First-principles data

Compound	Case	Functional	Remark	Core-level Zn 2p3/2 binding energy (from the vacuum level of the adsorbate-free surface, calibrated to one measured line) [eV]
fluorinated wurtzite ZnO(0001), with 5.6 bridging F per nm²	surface Zn atom (bonded to 3 O, and to O of the adsorbate; 1.2 Å below the adsorbate-free surface's top heavy atom; one of 2 alike) beside reacted acetic acid (split into C2H3O2 (on Zn) and H (on F)), coverage 0.92 per nm²	PBEsol ΔSCF on r²SCAN+rVV10 geometries	its lab check passed, but had no case like this; the slab has an unscreened polarization field; the slab's own field lowers the top's lines by roughly 0.2 eV against the substrate's; its calibration, in a metal, may not carry over; other products may be lower	1026.74